Calculated properties

GdScO3 (P3m1); revPBE; largest spin moment on one atom 6.950 μB
ordered In0.4Ga0.6Sb (#44), [100] axis strained uniaxially by -2.4%; r2SCAN; energy relative to the unstrained cell 4.451 meV/atom; uniaxial stress, positive in tension -1.882 GPa